DFT results

NH2 adsorbed on Ru(0001) precovered with 0.6 cymene per nm², 1.59 nm² cell, cymene: p-cymene
functional: RPBE//rev-vdW-DF2
remark: the same calculation in rev-vdW-DF2 missed its lab check on clean surfaces; the clean surface's cell may differ in width
adsorption energy relative to that on the clean surface (positive = destabilized): 0.07 eV

HCl* on Co/Si-terminated CoSi(100) with Si* preadsorbed at 16.2 nm⁻², 1.17 nm² cell
functional: RPBE//rev-vdW-DF2
remark: the same calculation in rev-vdW-DF2 missed its lab check on clean surfaces; the surface itself rearranges; the layer rearranges into a lower form than its reference; the layer is metastable; it binds differently on the clean surface
adsorption energy relative to that on the clean surface (positive = destabilized): -0.40 eV

Al(CH3)2(ads) on NiAl(110) (Al/Ni-terminated, precovered with Cp at 3.7 × 10¹⁴ cm⁻²), 1.64 nm² cell
functional: r2SCAN+rVV10//rev-vdW-DF2
remark: the same calculation in rev-vdW-DF2 missed its lab check on clean surfaces; an adsorbed state may be short-lived; the clean surface's cell may differ in width
adsorption energy relative to that on the clean surface (positive = destabilized): 0.82 eV

atomic I adsorbed on Si-terminated TaSi2(10-12) precovered with 6.5 I per nm², 1.53 nm² cell
functional: rev-vdW-DF2
remark: this method missed its lab check on clean surfaces; the surface itself rearranges; the search may have missed a lower arrangement of the layer
adsorption energy relative to that on the clean surface (positive = destabilized): 1.42 eV

MoBr4 adsorbed on Mo(110) already carrying 23.2 B adatoms per square nanometre, 1.12 nm² cell
functional: rev-vdW-DF2
remark: this method missed its lab check on clean surfaces; an adsorbed state may be short-lived; it may split as it lands; it binds differently on the clean surface
adsorption energy relative to that on the clean surface (positive = destabilized): 5.69 eV

SiF on Si-terminated C54 TiSi2(111) with 17.6 preadsorbed Si atoms per nm², 1.36 nm² cell
functional: r2SCAN+rVV10//rev-vdW-DF2
remark: the same calculation in rev-vdW-DF2 missed its lab check on clean surfaces; the surface itself rearranges; the layer rearranges into a lower form than its reference; an adsorbed state may be short-lived; the layer has a lower arrangement that the search missed; the search may have missed a lower arrangement of the layer
adsorption energy relative to that on the clean surface (positive = destabilized): -0.51 eV

SiH(CH3)3 adsorbed on CH3-precovered Ir(111) with 7.8 CH3 per nm², 1.03 nm² cell
functional: rev-vdW-DF2
remark: this method missed its lab check on clean surfaces; it may split as it lands
adsorption energy relative to that on the clean surface (positive = destabilized): 0.13 eV

MoOCl3 on Si-terminated tetragonal MoSi2(112) with 12.1 preadsorbed O atoms per nm², 1.24 nm² cell
functional: r2SCAN+rVV10//rev-vdW-DF2
remark: the same calculation in rev-vdW-DF2 missed its lab check on clean surfaces; the surface itself rearranges; it may split as it lands; an adsorbed state may be short-lived; the layer has a lower arrangement that the search missed; may include a further rebuilding of the surface; it binds differently on the clean surface
adsorption energy relative to that on the clean surface (positive = destabilized): 2.67 eV

Al(CH3)3 adsorbed on Al-terminated RuAl(100) precovered with 1.2 (EtCp) per nm², 1.61 nm² cell
functional: RPBE//rev-vdW-DF2
remark: the same calculation in rev-vdW-DF2 missed its lab check on clean surfaces; the search may have missed a lower arrangement of the layer; the clean surface's cell may differ in width
adsorption energy relative to that on the clean surface (positive = destabilized): 0.41 eV

CoCp adsorbed on Si-terminated CoSi2(111) precovered with 2.0 Co(Cp) per nm², 1.49 nm² cell
functional: optB88-vdW//rev-vdW-DF2
remark: the same calculation in rev-vdW-DF2 missed its lab check on clean surfaces; the clean surface's cell may differ in width
adsorption energy relative to that on the clean surface (positive = destabilized): 0.39 eV

Si2H6 adsorbed on Ni/Si-terminated NiSi(111) precovered with 1.9 acac per nm², 1.54 nm² cell, acac: acetylacetonate
functional: optB88-vdW//rev-vdW-DF2
remark: the same calculation in rev-vdW-DF2 missed its lab check on clean surfaces; an adsorbed state may be short-lived; the clean surface's cell may differ in width; it binds differently on the clean surface
adsorption energy relative to that on the clean surface (positive = destabilized): -0.28 eV

MoCl5 adsorbed on Si-terminated Mo3Si(110) precovered with 5.2 I per nm², 1.35 nm² cell
functional: rev-vdW-DF2
remark: this method missed its lab check on clean surfaces; an adsorbed state may be short-lived; it may split as it lands; it binds differently on the clean surface
adsorption energy relative to that on the clean surface (positive = destabilized): 1.99 eV